Computed values

Formula & Symmetry & System & Method & Remark & Result \\
\hline
aminated monoclinic HfO2(001), with 3.8 bridging NH2 and 3.8 bridging OH per nm² & - & F atom (in F5W; bonded to W, and to Hf of the surface) of reacted WF6 (split into F5H2NW (with NH2 from the slab, on Hf and O) and F (on Hf)), coverage 0.95 per nm² & HSE06 ΔSCF on r²SCAN+rVV10 geometries & not checked against measurements; the surface is metastable, as it has a lower form; other products may be lower & F 1s binding energy shift relative to F bonded to W in gas-phase WF6 -4.19 eV \\
Si0.5Ge0.5(100)-(2×1), with one Cl on each dimer atom & - & F atom (bonded to Si of the surface; F-surface Si 1.61 Å) of reacted F2 (split into 2 × F (on Si)), coverage 0.82 per nm² & r²SCAN ΔSCF on r²SCAN+rVV10 geometries & not checked against measurements; one random arrangement of the alloy; other products may be lower & chemical shift ΔE_b of the fluorine 1s binding energy relative to fluorine bonded to fluorine in F2 vapour -5.56 eV; initial-state F 1s CLS vs F bonded to F in F2(g) -2.17 eV; final-state relaxation contribution to the F 1s chemical shift referenced to F bonded to F in the free F2 molecule -3.39 eV \\
NH2/H-terminated Si(100)-(2×1) (one of each per dimer, all NH2 on the same side of the dimer row) & - & F atom (bonded to Si; 1.6 Å above the adsorbate-free surface's top heavy atom) of intact adsorbed SiF4, coverage 0.85 per nm² & r²SCAN ΔSCF on r²SCAN+rVV10 geometries & not checked against measurements & F 1s binding energy shift relative to F bonded to Si in gas-phase SiF4 -4.45 eV; initial-state term of ΔE_B(F 1s) relative to F attached to Si in SiF4 gas -2.74 eV; final-state component ΔE_final of the F 1s shift from F bonded to Si in SiF4 gas -1.71 eV \\
4H-silicon carbide & - & F_C–Ti_Si, 4H polytype, charge +1, on the C site with 4 Si at 1.88 to 1.90 Å and the Si site with 4 C at 1.88 to 1.89 Å, atom: F with 2 Si at 1.85 Å and 1 Ti at 2.14 Å, part of the defect & PBEsol ΔSCF on r²SCAN geometries & such values missed their lab check, which had only other elements & F 1s core-level binding energy shift relative to substitutional F on the C site in charge state +1 0.40 eV \\
hexagonal gallium nitride & - & F_N–Mg_Ga, charge -1, atom: F with 2 Ga at 1.90 to 2.20 Å and 1 Mg at 1.91 Å, part of the defect & PBEsol ΔSCF on r²SCAN geometries & such values missed their lab check, which had only other elements & F 1s core-level binding energy shift relative to substitutional F on the N site in charge state +2 -2.12 eV \\
Al(111) (clean surface) & - & F atom (bonded to Al of the surface; one of 2 alike) of reacted F2 (split into 2 × F (on Al)), coverage 0.91 per nm² & PBEsol ΔSCF on r²SCAN+rVV10 geometries & not checked against measurements; other products may be lower & F 1s XPS BE shift (ref. F bonded to F in F2 gas, adsorbate-free surface WF added) -8.85 eV \\
Ta(110) (clean surface) & - & F atom (in C4F2; bonded to C; F-C 1.38 Å) of reacted hexafluorobutadiene (split into 4 × F (on Ta) and C4F2 (on Ta)), coverage 0.81 per nm² & r²SCAN ΔSCF on r²SCAN+rVV10 geometries & not checked against measurements; other products may be lower & E_B(F 1s) plus adsorbate-free surface work function, minus E_B of F bonded to C in gaseous C4F6 (F–C 1.31 Å) -4.67 eV; initial-state part of the F 1s shift (relative to F bonded to C in gaseous C4F6, F-C 1.31 Å, after adding the adsorbate-free surface's work function) -1.46 eV; final-state (screening) part of the F 1s shift (relative to F bonded to C in gaseous C4F6, F-C 1.31 Å, after adding the adsorbate-free surface's work function) -3.21 eV \\
cubic Y2O3 & Ia-3 & F on O's site next to N on O's site, charge 0, atom: F with 4 Y at 2.31 to 2.52 Å, 4 O at 2.88 to 2.99 Å and 1 N at 2.99 Å, part of the defect & HSE06 ΔSCF on r²SCAN geometries & such values missed their lab check, which had only other elements & F 1s core-level binding energy shift relative to substitutional F on the O site in charge state +1 -0.47 eV \\
adsorbate-free (111) surface of CoSi2 with Si/Co/Si as its top three atomic layers & - & F atom (in FS; bonded to S) of reacted SF4 (split into FS (on Co and Si) and 3 × F (on Si)), coverage 0.91 per nm² & RPBE ΔSCF on r²SCAN+rVV10 geometries & not checked against measurements; other products may be lower & ΔE_B(F 1s) + Φ(adsorbate-free surface), relative to the average over 4 F bonded to S in gaseous SF4 -4.33 eV \\
Co(0001) (clean surface) & - & F atom (bonded to 3 Co of the surface) of the adsorbed product of the step WF6 → WF5* + F*, coverage 1.19 per nm² & PBEsol ΔSCF on r²SCAN+rVV10 geometries & not checked against measurements; the product may have lower forms & F 1s BE shift (after adding the work function of the surface without adsorbates, reference: F attached to W in WF6 vapor) -4.38 eV \\
germanium-I & - & In_Ge–F_i, at the measured lattice, charge 0, atom: F with 1 Ge at 1.85 Å and 1 In at 2.14 Å, part of the defect & PBEsol ΔSCF on r²SCAN geometries & such values missed their lab check, which had only other elements; one k-point can split like atoms by about 0.3 eV & F 1s core-level shift with respect to the fluorine interstitial in the -1 charge state 2.69 eV \\
bare RuAl(110) & - & F atom (bonded to Al and Ru of the surface; one of 3 alike) of reacted hexafluorobutadiene (split into 3 × F (on Al and Ru) and C4F3 (on Al and Ru)), coverage 1.00 per nm² & PBEsol ΔSCF on r²SCAN+rVV10 geometries & not checked against measurements; other products may be lower & ΔE_B(F 1s) + Φ(adsorbate-free surface), relative to the average over 6 F bonded to C in gaseous C4F6 -5.35 eV \\